DFT results

Calculations on Hf6In5Sb in Cmmm with DFT (PBEsol) yield a N(E) within ~0.4 eV of EF of 0.627 states/eV per atom, a modulus of rigidity (Hill average) of 44.29 GPa, a VRH Young's modulus of 116.8 GPa, a VRH Poisson's ratio of 0.319, a longitudinal sound speed in the polycrystalline material of 3.776 km/s and a shear sound speed (polycrystalline) of 1.948 km/s.
With hybrid DFT (HSE06), we obtain for Rb2MgCl2Br2 (100) in I4/mmm, tetragonal (10.0 Å thick) an ionisation energy of 6.6 eV.
With DFT (r2SCAN), we obtain for Mn substituting for Mo (site 4 of 4) in Mo3RuN4 in P-6m2 (16.7% Mn) a N(E) within ~0.4 eV of EF of 0.467 states/eV per atom and a spin polarization P close to the Fermi level of -5.36 %.
Calculations on a neutral Ga monovacancy in HfGaS in P4/nmm, tetragonal (calculated in a cell of 24 atoms) with BEEF-vdW yield a N(E) within ~0.4 eV of EF of 0.340 states/eV per atom.
Calculations on a neutral Mg monovacancy (12-fold site) in Mg8LaZn4 in I4/mmm, tetragonal (52-atom cell, chemical potentials of the pure elements) with vdW-DF2 (remark: doubtful: it includes the strain energy of another functional's geometry) yield an energy of formation of 0.7 eV.
Calculations on W2Mo3S4Se6 in Cm with PET-OMat-S+D3(BJ) (machine-learned potential) (remark: without LO-TO splitting) yield an ω_max(Γ) of 415 cm^-1.
With hybrid DFT (HSE06), we obtain for SrRh2SiGe in I4mm, tetragonal a N(E) within ~0.4 eV of EF of 0.242 states/eV per atom.
With r2SCAN+SOC, we obtain for TlPdF3 in Pm-3m, cubic a N(E) within ~0.4 eV of EF of 0.281 states/eV per atom.